crystal; system; theory; result
the gas-phase ligand exchange RhCl3 + Al(C2H5)3 → Rh(C2H5)Cl2 + Al(C2H5)2Cl; -; ωB97M-V//ωB97X-D3(BJ); "Eckart-barrier tunneling enhancement factor at the highest saddle point at 100 °C 1; Eckart-barrier tunneling enhancement factor at the highest saddle point at 200 °C 1; Eckart-barrier tunneling enhancement factor at the highest saddle point at 300 °C 1; Eckart-barrier tunneling enhancement factor at the highest saddle point at 400 °C 1"
protolytic elimination of HI from NbI5 + HCOOH to form Nb(HCOO)I4 in the gas phase; -; ωB97M-V//ωB97X-D3(BJ); "Eckart-barrier tunneling enhancement factor at the highest saddle point at 100 °C 1; Eckart-barrier tunneling enhancement factor at the highest saddle point at 200 °C 1; Eckart-barrier tunneling enhancement factor at the highest saddle point at 300 °C 1; Eckart-barrier tunneling enhancement factor at the highest saddle point at 400 °C 1"
the gas-phase silylation TaF5 + SiHCl3 → Ta(SiCl3)F4 + HF; -; ωB97M-V//ωB97X-D3(BJ); "Eckart-barrier tunneling enhancement factor at the highest saddle point at 100 °C 1; Eckart-barrier tunneling enhancement factor at the highest saddle point at 200 °C 1; Eckart-barrier tunneling enhancement factor at the highest saddle point at 300 °C 1; Eckart-barrier tunneling enhancement factor at the highest saddle point at 400 °C 1"
gas-phase reaction CoCp(CO) + SiF(OH)(OSiH3)2 → CoH(OSiF(OSiH3)2)Cp(CO); "second reactant: a molecular model of a silanol beside a fluoride; surface modeled: silica"; ωB97M-V//ωB97X-D3(BJ); "Eckart tunneling correction factor for the highest transition state on the singlet pathway at 100 °C 3.1; Eckart tunneling correction factor for the highest transition state on the singlet pathway at 200 °C 2; Eckart tunneling correction factor for the highest transition state on the singlet pathway at 300 °C 1.6; Eckart tunneling correction factor for the highest transition state on the singlet pathway at 400 °C 1.4"
protolytic elimination of CH3CHCH2 from Pt(CH2CHCH2)2 + HCOOH to form Pt(CH2CHCH2)(HCOO) in the gas phase; -; ωB97M-V//ωB97X-D3(BJ); "Eckart-barrier tunneling enhancement factor at the highest saddle point at 100 °C 2.8; Eckart-barrier tunneling enhancement factor at the highest saddle point at 200 °C 1.9; Eckart-barrier tunneling enhancement factor at the highest saddle point at 300 °C 1.5; Eckart-barrier tunneling enhancement factor at the highest saddle point at 400 °C 1.4"